Calculated properties

With LAK + Boltzmann transport, we obtain for Al-terminated θ-CuAl2(110) with one adsorbed S atom per cell (cut with its top layer 1.35 Å above the next (Al) layer, termination variant 1, 163 Å² surface cell) (remark: the same calculation in r2SCAN missed its lab check on pure metals) a 1 − p, with p the Fuchs specularity parameter (0 for specular reflection) of 0.510, a surface-scattering contribution to the resistivity–thickness product per surface, thick-film limit, averaged over current directions of 6.86 μΩ cm nm, a thickness-normalized surface resistivity contribution, Δρ·t per surface, thick film, [001] current direction of 5.86 μΩ cm nm, a thickness-normalized surface resistivity contribution, Δρ·t per surface, thick film, [11̄0] current direction of 7.85 μΩ cm nm, a diffuse surface scattering cross section per defect of 19.5 Å² and an excess ρ·t over the clean surface for a normalized defect density of 1 nm⁻² of 2.61 μΩ cm nm.
Calculations on P-3m1 Pt2Al3(01-12) with one adsorbed C atom per cell (151 Å² surface cell) with PBEsol+SOC + Boltzmann transport (remark: the same calculation in r2SCAN missed its lab check on pure metals) yield a 1 − p, with p the Fuchs specularity parameter (0 for specular reflection) of 0.831, a surface-scattering contribution to the resistivity–thickness product per surface, thick-film limit, averaged over current directions of 24.82 μΩ cm nm, a thickness-normalized surface resistivity contribution, Δρ·t per surface, thick film, [21̄1̄0] current direction of 20.73 μΩ cm nm, a thickness-normalized surface resistivity contribution, Δρ·t per surface, thick film, [011̄1̄] current direction of 28.88 μΩ cm nm, a diffuse surface scattering cross section per defect of 43.4 Å² and an excess ρ·t over the clean surface for a normalized defect density of 1 nm⁻² of 12.96 μΩ cm nm.
Calculations on single Ru atom adsorbed on the bcc Mo(100) surface in each periodic cell (cell cross-section parallel to the surface: 159 Å²) with LAK + Boltzmann transport (remark: the same calculation in r2SCAN missed its lab check; the bare face reconstructs in this cell) yield a 1 − p, with p the Fuchs specularity parameter (0 for specular reflection) of 0.749, a resistivity increase due to surface scattering times film thickness, per surface, for thick films of 10.07 μΩ cm nm, a diffuse surface scattering cross section per defect of 18.3 Å² and an excess ρ·t over the clean surface for a normalized defect density of 1 nm⁻² of 2.46 μΩ cm nm.
Calculations on CsCl-structure NiAl(100) (Al-terminated) with one Ru_ads per cell (cell cross-section parallel to the surface: 131 Å²) with r²SCAN + Boltzmann transport (remark: this method missed its lab check on pure metals) yield a 1 − p, with p the Fuchs specularity parameter (0 for specular reflection) of 0.282, a resistivity increase due to surface scattering times film thickness, per surface, for thick films of 3.20 μΩ cm nm, a diffuse surface scattering cross section per defect of 34.0 Å² and an excess ρ·t over the clean surface for a normalized defect density of 1 nm⁻² of 3.87 μΩ cm nm.
With r²SCAN + Boltzmann transport, we obtain for face-centered cubic Rh(111) with a 0.75 ML homoepitaxial adlayer of randomly occupied lattice sites (averaged over 2 independent structures, in-plane cell area 100 Å²) (remark: this method missed its lab check) a 1 − p, with p the Fuchs specularity parameter (0 for specular reflection) of 0.877 and a resistivity increase due to surface scattering times film thickness, per surface, for thick films of 4.55 μΩ cm nm.
With PBEsol + Boltzmann transport, we obtain for hexagonal close-packed Ru(0001) coated with a thin melt-quenched SiO₂ film (38 atoms/nm² layer, averaged over 2 samples, 101 Å² surface cell) (remark: the same calculation in r2SCAN missed its lab check; a learned potential made the layer) a 1 − p, with p the Fuchs specularity parameter (0 for specular reflection) of 0.491 and a resistivity increase due to surface scattering times film thickness, per surface, for thick films of 3.53 μΩ cm nm.
With PBEsol+SOC + Boltzmann transport, we obtain for O adatom on fcc Ir(111), one per surface cell (cell cross-section parallel to the surface: 102 Å²) (remark: the same calculation in r2SCAN missed its lab check) a 1 − p, with p the Fuchs specularity parameter (0 for specular reflection) of 0.670, a resistivity increase due to surface scattering times film thickness, per surface, for thick films of 4.18 μΩ cm nm, a diffuse surface scattering cross section per defect of 18.0 Å² and an excess ρ·t over the clean surface for a normalized defect density of 1 nm⁻² of 1.12 μΩ cm nm.
Calculations on Al-terminated I4/mmm Al4Ca(001) with a flat, clean surface (cut with its top layer 1.53 Å above the next (Al) layer, termination variant 1, primitive surface cell) with PBEsol + Boltzmann transport (remark: the same calculation in r2SCAN missed its lab check on pure metals) yield a 1 − p, with p the Fuchs specularity parameter (0 for specular reflection) of 0.186, a resistivity increase due to surface scattering times film thickness, per surface, for thick films of 3.49 μΩ cm nm, a surface diffuseness 1 − p of the unrelaxed structure (0 = fully specular) of 0.183 and a surface-scattering contribution to the resistivity–thickness product per surface, thick-film limit, for fully diffuse scattering (p = 0) of 18.78 μΩ cm nm.
Calculations on annealed fcc Cu(111) surface with 7.9 randomly deposited O atoms per nm² (averaged over 2 independent structures, in-plane cell area 89 Å²) with LAK + Boltzmann transport (remark: the same calculation in r2SCAN missed its lab check) yield a 1 − p, with p the Fuchs specularity parameter (0 for specular reflection) of 0.752 and a resistivity increase due to surface scattering times film thickness, per surface, for thick films of 8.83 μΩ cm nm.
Calculations on a single hydrogen atom per cell adsorbed on the (110) face of fluorite-phase CoSi₂ (cell cross-section parallel to the surface: 120 Å²) with LAK + Boltzmann transport (remark: the same calculation in r2SCAN missed its lab check on pure metals; the bare face reconstructs in this cell) yield a 1 − p, with p the Fuchs specularity parameter (0 for specular reflection) of 0.476, a surface-scattering contribution to the resistivity–thickness product per surface, thick-film limit, averaged over current directions of 8.37 μΩ cm nm, a thickness-normalized surface resistivity contribution, Δρ·t per surface, thick film, [11̄0] current direction of 6.60 μΩ cm nm, a thickness-normalized surface resistivity contribution, Δρ·t per surface, thick film, [001] current direction of 10.20 μΩ cm nm, a diffuse surface scattering cross section per defect of 21.6 Å² and an excess ρ·t over the clean surface for a normalized defect density of 1 nm⁻² of 3.79 μΩ cm nm.
With PBEsol + Boltzmann transport, we obtain for clean Rh-terminated RhAl(111) surface (CsCl-type structure) (p(1×1) cell) (remark: the same calculation in r2SCAN missed its lab check on pure metals) a 1 − p, with p the Fuchs specularity parameter (0 for specular reflection) of 0.515, a resistivity increase due to surface scattering times film thickness, per surface, for thick films of 14.30 μΩ cm nm, a surface diffuseness 1 − p of the unrelaxed structure (0 = fully specular) of 0.514 and a surface-scattering contribution to the resistivity–thickness product per surface, thick-film limit, for fully diffuse scattering (p = 0) of 27.78 μΩ cm nm.
Calculations on bcc W(100) roughened by 0.5 monolayer of its own atoms on random lattice sites (averaged over 2 independent structures, in-plane cell area 161 Å²) with PBEsol+SOC + Boltzmann transport (remark: the same calculation in r2SCAN missed its lab check; the bare face reconstructs in this cell) yield a 1 − p, with p the Fuchs specularity parameter (0 for specular reflection) of 0.762 and a resistivity increase due to surface scattering times film thickness, per surface, for thick films of 15.41 μΩ cm nm.
With PBEsol + Boltzmann transport, we obtain for MnP-type PdSi(010) with one C adatom per surface cell (cell cross-section parallel to the surface: 137 Å²) (remark: the same calculation in r2SCAN missed its lab check on pure metals) a 1 − p, with p the Fuchs specularity parameter (0 for specular reflection) of 0.770, a surface-scattering contribution to the resistivity–thickness product per surface, thick-film limit, averaged over current directions of 18.02 μΩ cm nm, a thickness-normalized surface resistivity contribution, Δρ·t per surface, thick film, [100] current direction of 14.55 μΩ cm nm, a thickness-normalized surface resistivity contribution, Δρ·t per surface, thick film, [001] current direction of 21.45 μΩ cm nm, a diffuse surface scattering cross section per defect of 45.6 Å² and an excess ρ·t over the clean surface for a normalized defect density of 1 nm⁻² of 10.66 μΩ cm nm.
With r²SCAN + Boltzmann transport, we obtain for flat, clean (110) facet of CsCl-structured OsSi (p(1×1) cell) (remark: this method missed its lab check on pure metals) a 1 − p, with p the Fuchs specularity parameter (0 for specular reflection) of 0.554, a surface-scattering contribution to the resistivity–thickness product per surface, thick-film limit, averaged over current directions of 17.20 μΩ cm nm, a thickness-normalized surface resistivity contribution, Δρ·t per surface, thick film, [001] current direction of 6.17 μΩ cm nm, a thickness-normalized surface resistivity contribution, Δρ·t per surface, thick film, [11̄0] current direction of 28.23 μΩ cm nm, a surface diffuseness 1 − p of the unrelaxed structure (0 = fully specular) of 0.586 and a surface-scattering contribution to the resistivity–thickness product per surface, thick-film limit, for fully diffuse scattering (p = 0) of 31.04 μΩ cm nm.
With LAK + Boltzmann transport, we obtain for MnP-structured NiSi(010) dosed with 7.0 H atoms per nm² at random positions and annealed (averaged over 2 independent structures, in-plane cell area 114 Å²) (remark: the same calculation in r2SCAN missed its lab check on pure metals) a 1 − p, with p the Fuchs specularity parameter (0 for specular reflection) of 0.866, a surface-scattering contribution to the resistivity–thickness product per surface, thick-film limit, averaged over current directions of 18.83 μΩ cm nm, a thickness-normalized surface resistivity contribution, Δρ·t per surface, thick film, [100] current direction of 14.32 μΩ cm nm and a thickness-normalized surface resistivity contribution, Δρ·t per surface, thick film, [001] current direction of 23.35 μΩ cm nm.
Calculations on Si-terminated C54 TiSi2(010) with 8.0 O atoms per nm², deposited at random and annealed (mean of 2 samples, cut with its top layer 0.72 Å above the next (Ti) layer, 163 Å² surface cell, with a the shortest axis and c the longest) with r²SCAN + Boltzmann transport (remark: this method missed its lab check on pure metals; the bare face reconstructs in this cell) yield a 1 − p, with p the Fuchs specularity parameter (0 for specular reflection) of 0.768, a surface-scattering contribution to the resistivity–thickness product per surface, thick-film limit, averaged over current directions of 14.87 μΩ cm nm, a thickness-normalized surface resistivity contribution, Δρ·t per surface, thick film, [100] current direction of 14.21 μΩ cm nm and a thickness-normalized surface resistivity contribution, Δρ·t per surface, thick film, [001] current direction of 15.54 μΩ cm nm.
Calculations on D022 Al3Ti(112) roughened by a half-monolayer strip of its own atoms between two straight steps (neighbouring steps ca. 10.8 Å apart, surface area 110 Å² per cell) with PBEsol + Boltzmann transport (remark: the same calculation in r2SCAN missed its lab check on pure metals) yield a 1 − p, with p the Fuchs specularity parameter (0 for specular reflection) of 0.668, a surface-scattering contribution to the resistivity–thickness product per surface, thick-film limit, averaged over current directions of 16.85 μΩ cm nm, a thick-film resistivity increase times thickness per surface for current along [111̄], parallel to the steps of 17.11 μΩ cm nm and a thick-film resistivity increase times thickness per surface for current along [11̄0], perpendicular to the steps of 16.46 μΩ cm nm.
Calculations on thin melt-quenched Al₂O₃ film on fcc Cu(111) (51 atoms/nm² layer, averaged over 2 samples, 89 Å² surface cell) with r²SCAN + Boltzmann transport (remark: this method missed its lab check; a learned potential made the layer) yield a 1 − p, with p the Fuchs specularity parameter (0 for specular reflection) of 0.646 and a resistivity increase due to surface scattering times film thickness, per surface, for thick films of 7.54 μΩ cm nm.
With LAK + Boltzmann transport, we obtain for hcp Ru(0001) with 4.0 Cl atoms per nm², deposited at random and annealed (mean of 2 samples, 101 Å² surface cell) (remark: the same calculation in r2SCAN missed its lab check; the samples are probably one ordered structure) a 1 − p, with p the Fuchs specularity parameter (0 for specular reflection) of 0.414 and a resistivity increase due to surface scattering times film thickness, per surface, for thick films of 2.97 μΩ cm nm.
Calculations on fcc Rh(111) under a monolayer of hexagonal BN (cell cross-section parallel to the surface: 100 Å²) with PBEsol + Boltzmann transport (remark: the same calculation in r2SCAN missed its lab check) yield a 1 − p, with p the Fuchs specularity parameter (0 for specular reflection) of 0.632 and a resistivity increase due to surface scattering times film thickness, per surface, for thick films of 3.30 μΩ cm nm.
Calculations on thin melt-quenched Cu₂O film on fcc Cu(111) (41 atoms/nm² layer, averaged over 2 samples, 89 Å² surface cell) with r²SCAN + Boltzmann transport (remark: this method missed its lab check; a learned potential made the layer) yield a 1 − p, with p the Fuchs specularity parameter (0 for specular reflection) of 0.637 and a resistivity increase due to surface scattering times film thickness, per surface, for thick films of 7.43 μΩ cm nm.
Calculations on SiO₂/IrAl(110) interface with a thin melt-quenched SiO₂ layer on CsCl-type IrAl (38 atoms/nm² layer, averaged over 2 samples, 101 Å² surface cell) with PBEsol+SOC + Boltzmann transport (remark: the same calculation in r2SCAN missed its lab check on pure metals; a learned potential made the layer; a wider cell would probably scatter more) yield a 1 − p, with p the Fuchs specularity parameter (0 for specular reflection) of 0.421, a surface-scattering contribution to the resistivity–thickness product per surface, thick-film limit, averaged over current directions of 18.27 μΩ cm nm, a thickness-normalized surface resistivity contribution, Δρ·t per surface, thick film, [001] current direction of 15.71 μΩ cm nm and a thickness-normalized surface resistivity contribution, Δρ·t per surface, thick film, [11̄0] current direction of 20.73 μΩ cm nm.
With LAK + Boltzmann transport, we obtain for hcp Ru(0001) under a graphene monolayer (cell cross-section parallel to the surface: 101 Å²) (remark: the same calculation in r2SCAN missed its lab check) a 1 − p, with p the Fuchs specularity parameter (0 for specular reflection) of 0.319 and a resistivity increase due to surface scattering times film thickness, per surface, for thick films of 2.28 μΩ cm nm.
With LAK + Boltzmann transport, we obtain for Al-terminated θ-CuAl2(110) under a thin melt-quenched Ta layer (layer of 26 atoms per nm², mean of 2 samples, cut with its top layer 1.35 Å above the next (Al) layer, termination variant 1, 163 Å² surface cell) (remark: the same calculation in r2SCAN missed its lab check on pure metals; a learned potential made the layer; so thin a layer can crystallize, which makes the result depend on the cell) a 1 − p, with p the Fuchs specularity parameter (0 for specular reflection) of 0.925, a surface-scattering contribution to the resistivity–thickness product per surface, thick-film limit, averaged over current directions of 12.43 μΩ cm nm, a thickness-normalized surface resistivity contribution, Δρ·t per surface, thick film, [001] current direction of 11.16 μΩ cm nm and a thickness-normalized surface resistivity contribution, Δρ·t per surface, thick film, [11̄0] current direction of 13.70 μΩ cm nm.